crystal; space group; functional; result
tetragonal Hg2SeBr2; I-4m2; r2SCAN; electron band mass 0.15 m0
tetragonal CuAlSn2P4; I-4; r2SCAN+rVV10; "effective hole mass mh* along the direction of largest mass 0.48 m0; energy separation between the highest and second-highest valence bands at the VBM k-point 0.00 eV; smallest vertical gap to the next band up among states near the conduction band edge 0.00 eV; smallest energy separation to the next band among states near the valence band maximum 0.00 eV; splitting between the spin-up and spin-down conduction band minima 0.00 eV; abs(Ev↑ − Ev↓) 0.00 eV"
Na6CdO4; P63mc; r2SCAN; "dn_avg/dP -6.07 10⁻³ per GPa; maximum stress-optic coefficient 4 per TPa; max. AOFM for longitudinal acoustic waves 2.26 10⁻¹⁵ s³/kg; largest Brillouin scattering figure of merit n⁷p²/ρv 90.4 10⁻⁹ m² s/kg"
Th3IrAl5; P-62m; r2SCAN; "volumetric mass density 8.52 g cm⁻³; E_coh 5.40 eV per atom; density of states at the Fermi level 0.343 per eV per atom"